Computed values

Q: What does PBEsol give for Cu₅ScY₄ in P4/mmm, tetragonal?
A: The average DOS within approximately ±0.2 eV of the Fermi level is 0.614 states/eV per atom.

Task: estimate the r²SCAN result for ClCuIO₂Sr₂ in I4mm, tetragonal.
Answer: average DOS within approximately ±0.2 eV of the Fermi level 0.125 states/eV per atom

Task: estimate the r²SCAN result for the (100) surface of Fe2PdNi in I4/mmm (5.4 Å film).
Answer: surface energy σ 2.25 J m-2

Task: estimate the r²SCAN+D3(BJ) result for Mg₃O₄Zn (010) in Cm, monoclinic (6.6 Å thick film).
Answer: CBM depth below vacuum 2.64 eV

Task: estimate the r²SCAN result for Nb₂Si (100) in I4/mcm, tetragonal (9.2 Å thick film).
Answer: average DOS within approximately ±0.2 eV of the Fermi level 0.779 states/eV per atom

Q: What does AM05 give for In₅Sn₃ in P4/mmm, tetragonal (remark: doubtful: it includes the strain energy of another functional's geometry)?
A: The enthalpy of formation is 0.00 eV atom⁻¹.

Task: estimate the revTPSS result for As₅Bi₃Se₁₂ in Pm, monoclinic (remark: doubtful: it includes the strain energy of another functional's geometry).
Answer: formation energy referenced to the Pnma phases of Bi₂Se₃ and As₂Se₃ 25.24 meV per atom

Task: estimate the HSE12 result for the (100) surface of BaPdP in I41md (8.7 Å film).
Answer: computed VBM–CBM gap 0.00 eV

Q: What does optB88-vdW give for In substituting for Sn (site 3 of 3) in Sn5BiSe6 in C2/m (1 in 20) (remark: doubtful: it includes the strain energy of another functional's geometry)?
A: The energy of substitution is -0.67 eV.

Task: estimate the SOGGA result for Ru_Fe (site 1 of 6) in Fe₆NiPdPt₂ in P4mm, tetragonal (16.7% Ru substitution).
Answer: average DOS within approximately ±0.4 eV of the Fermi level 0.967 states/eV per atom, spin polarization near E_F -30.86 %, M_tot per cell 13.85 Bohr magnetons and largest local magnetic moment (spin contribution) 2.816 Bohr magnetons

Task: estimate the HSE06 result for neutral V_Sb (site 1 of 2) in In₂PSb in P3̄m1, trigonal (36-atom supercell, referenced to the pure elements) (remark: doubtful: it includes the strain energy of another functional's geometry).
Answer: formation enthalpy 0.09 eV

Task: estimate the r²SCAN result for Cd_Al (site 4 of 5) in Al₅CuTi₄ in P3m1, trigonal (site fraction 1/20).
Answer: average DOS within approximately ±0.4 eV of the Fermi level 0.713 states/eV per atom

Q: What does HSE06 give for Tl_Rb in Cu₂I₃Rb in Pnma, orthorhombic (site fraction 1/8) (remark: doubtful: it includes the strain energy of another functional's geometry)?
A: The energy of substitution is 1.90 eV.

Q: What does HSEsol give for the (010) facet of cadmium metastannate (CdSnO₃) in P2₁/m, monoclinic (8.1 Å thick film)?
A: The E_vac − E_VBM is 6.74 eV.

Q: What does HSE06 give for BaGaHSn (112̄0) in P3m1, trigonal (11.3 Å thick film)?
A: The CBM depth below vacuum is 3.18 eV.

Task: estimate the LDA result for Sb substituting for Se (5-fold site) in MnSe in Amm2 (1 in 12) (remark: doubtful: the moment doesn't fit the electron count, so bands are partly filled on this k-mesh).
Answer: M_tot per cell 0.791 Bohr magnetons and largest local magnetic moment (spin contribution) 4.404 Bohr magnetons

Q: What does HISS give for GeIrZn₂ (0001) in P6₃/mmc, hexagonal (12.3 Å thick film)?
A: The electron work function is 3.88 eV.

Q: What does PBEsol give for the (100) surface of CaMgSb in I4/mmm (4.4 Å film)?
A: The surface energy σ is 0.78 J m-2.

Q: What does PBEsol give for Cu₂O₅Ru in C2/m, monoclinic?
A: The average DOS within approximately ±0.4 eV of the Fermi level is 0.582 states/eV per atom.

Task: estimate the HSE06 result for N₅Nb₄ (100) in I4/m, tetragonal (13.7 Å thick film) (remark: doubtful: it includes the strain energy of another functional's geometry).
Answer: surface energy σ 1.97 J m-2

Q: What does EAM (force field) give for the (110) surface of Ti2WAl in Fm-3m (6.7 Å film)?
A: The surface energy σ is 1.44 J m-2.

Task: estimate the PBEsol result for the (11-20) surface of RuCo2Ni2Al5 in Cm (8.1 Å film).
Answer: net magnetic moment μ 0.00 μ_B/atom

Task: estimate the HSE06 result for Pt_Si in fluorite-type cobalt disilicide in Fm3̄m, cubic (site fraction 1/16).
Answer: energy of substitution 1.05 eV

Task: estimate the r²SCAN-L result for AlCu₃Zr₂ in Fmmm, orthorhombic (remark: doubtful: it includes the strain energy of another functional's geometry).
Answer: enthalpy of formation -0.24 eV atom⁻¹

Task: estimate the r²SCAN result for In_Al (site 4 of 5) in Al₅As₆Ga₃P₂ in R3m, rhombohedral (site fraction 1/15).
Answer: unit cell dimension a 3.988 Å, unit-cell parameter c 78.18 Å, average of the 4 shortest interatomic distances from the doping site 2.594 Å and per-atom volume change ΔV/V_0 0.960 %

Task: estimate the r²SCAN+rVV10 result for a neutral Zr-on-Co antisite in Hf2Zr2Co2In5 in P2/m (33-atom cell, from the pure elements) (remark: doubtful: it includes the strain energy of another functional's geometry).
Answer: formation enthalpy 3.18 eV

Task: estimate the PBEsol result for Al₂CuRu₃ (112̄0) in P3̄m1, trigonal (6.3 Å thick film).
Answer: electron work function 4.90 eV

Task: estimate the PBEsol+DMFT result for InPd₂RhSn₂Y₃ in Amm2, orthorhombic.
Answer: maximum PM-phase persistent d-shell moment 0.000 Bohr magnetons, highest instantaneous on-site magnetic moment of the d electrons 1.135 Bohr magnetons and effective mass enhancement 1.011

Task: estimate the r²SCAN+rVV10 result for Tl_K in Cl₆K₂LiSc in I4/m, tetragonal (site fraction 1/10).
Answer: energy of substitution 2.19 eV

Q: What does PBEsol give for AgCl₃Mg in P3̄1m, trigonal?
A: The effective mass of electrons is 0.42 m₀.

Task: estimate the r²SCAN result for PdRh₈ in I4/mmm, tetragonal.
Answer: unit cell dimension a 8.091 Å and unit-cell parameter c 3.808 Å

Task: estimate the LDA result for neutral Sb_Se in Cu₃SbSe₄ in P4̄3m, cubic (simulation box of 32 atoms).
Answer: average DOS within approximately ±0.4 eV of the Fermi level 0.447 states/eV per atom